Simulation summary

We ran optB88-vdW//rev-vdW-DF2 on CH3N(CH2)NH2/Mo(110) (remark: the same calculation in rev-vdW-DF2 missed its lab check) and found that its formation energy (gas-phase references: CH4, NH3, H2) is 1.57 eV.
We ran HSE06 on r2SCAN+rVV10 geometries on a free-standing ZrO2 slab (parent phase: polar orthorhombic Pca21, orientation: (010), cation layers: 6) (polar axis [001], HF-covered surfaces (2 HF/27 Å² each)) (remark: not checked against measurements; sensitive to the arrangement of H; the k-mesh can miss a band edge) and found that its electron affinity χ referenced to the bulk CBM on the side with the higher vacuum level is 2.56 eV and its EA (bulk band edge, lower-vacuum-level surface) is 2.40 eV.
We ran r2SCAN+rVV10 on the etch step *Hf + *OH + HF(g) → *Hf-F + H2O(g) (HF turning OH into H2O) on amorphous HfO2 with an OH coverage of 6.7 nm⁻² (lateral cell area of 1.19 nm²) (remark: not checked against measurements; a better way to the gas may need less; one patch of a glass that a learned potential made; other bonds change too) and found that its largest cumulative energy rise from any state to a later one on the reaction and desorption pathway is 0.97 eV.
We ran scalar-relativistic r2SCAN on an isolated pair of neutral Mn and Pt atoms (lowest electronic state found, spin-unrestricted) and found that its N↑ − N↓ at 1.3 Å separation is 1, its N↑ − N↓ at 1.4 Å separation is 5, its N↑ − N↓ at 1.5 Å separation is 5, its N↑ − N↓ at 1.6 Å separation is 5, its N↑ − N↓ at 1.8 Å separation is 5 and its N↑ − N↓ at 2 Å separation is 5.
When a C atom (bonded to 3 H and Ga, and to Ti of the surface; one of 2 alike) of intact adsorbed GaMe3 on bare C54-TiSi2(001) (coverage 0.64 per nm²) is calculated with RPBE ΔSCF on r2SCAN+rVV10 geometries (remark: not checked against measurements; the thin slab distorts; the surface is metastable, as it has a lower form; at best metastable, as a reacted form is lower), the C 1s binding energy shift with respect to C bound to 3 H and one Ga in gaseous trimethylgallium after addition of the adsorbate-free substrate's work function is -1.89 eV.
We ran r2SCAN on r2SCAN+rVV10 geometries on one NH3 molecule in amorphous organosilicate dielectric (SiCOH) averaging 0.33 methyl groups per silicon atom (simulated as Si30C10O55H30) (deepest energy well in a single cell, centered 2.22 Å from the closest atom of the undisturbed matrix, with a closest contact of 2.01 Å between N and Si) (remark: not checked against measurements; the glass is a bond-switching model) and found that its ΔE_sol (free gas → dissolved state, negative if exothermic) is -0.16 eV.
We ran HSE06 on r2SCAN geometries on an O atom (bonded to 1 Ga and 2 Zn; 2.84 Å from the defect) at interstitial H (charge -1; as H on metal; nearest metals Ga at 1.6 Å, Zn at 1.7 Å, Ga at 3.1 Å, Ga at 3.1 Å and Ga at 3.1 Å) in low-density a-InGaZnO4 (ρ = 5.53 g/cm³) (remark: such values missed their lab check; a learned potential made the glass; usually not the lowest form at this charge) and found that its ¹⁷O quadrupole coupling C_Q (eQV_zz/h) is 4.90 MHz.
We ran a mean-field microkinetic model on r2SCAN+rVV10//rev-vdW-DF2 (worse than guessing on published processes) on thermal ALD of Rh on Rh(211) using Rh(C2H4)2(acac) and O2 (doses: 10 Pa for 2 s then 100 Pa for 10 s, with 5 s purges, acac: acetylacetonate) (remark: this model missed its lab check; every site acts as a step edge in the model; the model has no sink for the precursor's carbon, so any that stays limits growth; no sign that the precursor is stable; saturation is unsure, as dense layers rebuild the surface; the slab's lower magnetic state isn't used) and found that its upper temperature limit of the ALD window (scanned from 50 to 400 °C) is 400 °C.
We ran rev-vdW-DF2//r2SCAN+rVV10 on the reaction AlBr3* → Al vacancy + AlBr3(g) at a top Al atom (originally bonded to 3 F and 3 O) on fluorinated alpha-Al2O3(0001), 10.2 F/nm² (for a reconstructed variant of the surface, lateral cell area 1.37 nm²) (remark: not checked against measurements; a state may be metastable; the starting site has a lower form; the surface has many rebuilt forms, and lower ones may exist) and found that its energy change on desorption of the etch product is 3.72 eV.
When Ti(NH2)Cp adsorbed on N/Ti-terminated TiN(100) is calculated with r2SCAN+rVV10//rev-vdW-DF2 (remark: the same calculation in rev-vdW-DF2 missed its lab check), the energy of formation from Ti(s), CH4(g), NH3(g) and H2(g) is 3.57 eV.
We ran r2SCAN meta-GGA on a Ga atom (neighbours O at 1.94, 1.96, 1.99 and 1.99 Å; H at 1.60 Å; nearest metal Ga at 2.96 Å; 1.6 Å from the defect) at interstitial H (charge -1; as H on metal; nearest metals Ga at 1.6 Å, In at 2.5 Å, Ga at 3.0 Å, Ga at 3.2 Å and Ga at 3.5 Å) in amorphous In-Ga oxide (In:Ga = 1:5) (remark: not checked against measurements; a learned potential made the glass; usually not the lowest form at this charge; without the cell's charged background, about 0.2 eV higher per unit of positive charge; with the core hole its sign may differ) and found that its initial-state contribution to the Ga 1s binding energy shift from the average over Ga atoms in the defect-free film is -0.39 eV and its initial-state Ga 1s core-level binding energy shift relative to the same atom in the defect-free structure is -0.47 eV.
We ran r2SCAN meta-GGA on Bi on Si's site next to a vacancy of Si in diamond cubic Si [Fd-3m] (net spin 1 μB at charge 0 and 2 μB at charge -1) (remark: the spin is unsure; may be a broken-symmetry spin state; from an extrapolated curve; such barriers missed their lab check, and real ones can be far lower) and found that its classical hole capture barrier at charge -1 from the configuration coordinate diagram is 0.69 eV.
When Zn at the coincidence interface of Cu(111) with β-Si3N4(0001) (most stable site, one solute atom per 0.50 nm², matched at 9:1 surface cells, rotated by 0°, Si3N4 strained by -0.3% and -0.3%) is calculated with r2SCAN meta-GGA (remark: an idealized interface, with no sites tried inside the Si3N4), the r_min(Zn–Cu) measured from the solute is 2.50 Å, the Bader charge of solute Zn is 0.24 e and the V_Voronoi of the Zn solute is 13.4 Å^3.
When a γ-TiAl(110) slab with one O-for-Al substitution in the top atomic layer of its Al-terminated surface (Miller indices refer to the four-atom cell, O relaxes away from the lattice site) is calculated with r2SCAN+rVV10 on rescaled rev-vdW-DF2 geometries (remark: the same calculation in rev-vdW-DF2 missed its lab check on pure metals; the slab may have a lower magnetic state), the substitution energy of O for Al (O referenced to gas-phase H2O minus H2, Al to solid Al) is -0.41 eV and the energy of segregation from the corresponding site 5.5 Å deep to this site (negative if favorable) is -0.88 eV.
We ran B2GP-PLYP-D3(BJ)//ωB97X-D3(BJ) on the gas-phase dissociative ionization e⁻ + GeMe3(OPh) → GeMe3⁺ + OPh + 2 e⁻ (remark: not checked against measurements; spin-contaminated) and found that its minimum energy thermochemically required for the reaction at 0 K is 9.87 eV.
We ran r2SCAN on HSE06 geometries on an Al(Hf)-V(O) pair in ordered Hf0.5Zr0.5O2 [Pc, No. 7] (polar orthorhombic phase, Hf and Zr in alternate (001) planes, charge +2, spin 1/2, on the O site with 2 Hf and 2 Zr at a mean 2.19 Å, about C1 symmetry, nucleus: O with 2 Hf at 2.05 to 2.25 Å and 1 Zr at 2.10 Å, 2.62 Å from the atom with the most spin) (remark: in a test radical the isotropic part was over 25% off the all-electron value) and found that its isotropic hyperfine parameter a for ¹⁷O is -19.4 MHz and its ¹⁷O anisotropic hfi parameter (A∥ − a)/2 is -13.3 MHz.